Compound, Symmetry, Theory, Result
Ni2BeSi (nickel beryllium silicide), Fm-3m, r²SCAN, theoretical band gap 0.00 eV
intermetallic CoIr6Al, P4/mmm, r²SCAN, formation energy -0.17 eV/atom